According to DFT-r2SCAN, an O atom (bonded to 3 In and 1 Ga; 2.90 Å from the defect) at interstitial H (charge -1; as H on metal; nearest metals In at 1.9 Å, In at 1.9 Å, Ga at 2.3 Å, In at 3.2 Å and Ga at 3.3 Å) in amorphous In-Ga oxide (In:Ga = 2:1) (remark: not checked against measurements; a learned potential made the glass; usually not the lowest form at this charge; without the cell's charged background, about 0.2 eV higher per unit of positive charge; with the core hole its sign may differ) has an O 1s XPS binding energy shift (initial-state approximation) referenced to the mean of all O sites in the defect-free film of -0.10 eV and an initial-state O 1s core-level shift (CLS) from the same atom's binding energy in the pristine structure of -0.06 eV.

At the DFT-r2SCAN level, an O atom (bonded to 1 In and 2 Ga; 3.62 Å from the defect) at interstitial H (charge +1; as a hydroxyl; nearest metals Ga at 2.4 Å, Ga at 2.6 Å, In at 2.6 Å, Zn at 2.8 Å and In at 3.3 Å) in amorphous multicomponent oxide with In, Ga and Zn cations in a mole ratio of 1:4:1 (remark: not checked against measurements; a learned potential made the glass; includes a lasting rearrangement of the glass; without the cell's charged background, about 0.2 eV higher per unit of positive charge; with the core hole its sign may differ) shows an O 1s XPS binding energy shift (initial-state approximation) referenced to the mean of all O sites in the defect-free film of -0.03 eV and an initial-state O 1s core-level shift (CLS) from the same atom's binding energy in the pristine structure of 0.20 eV.